When monoclinic Mg₃ZnSi₂O₈ (Cm, no. 8) is calculated with HSE06 hybrid DFT, the computed band gap is 5.68 eV.

When tetragonal Zn₂SSe (P4̄m2, no. 115) (pressurized to 4.5 GPa) is calculated with r²SCAN0, the computed band gap is 3.94 eV.

We ran HSE06 hybrid DFT on tetragonal Cs₂SI₄Br₂ (I4/mmm, no. 139) and found that its computed band gap is 1.28 eV.

We ran DFT-LDA on cubic CdSn₃Se₄ (Pm3̄m, no. 221) and found that its computed band gap is 0.00 eV.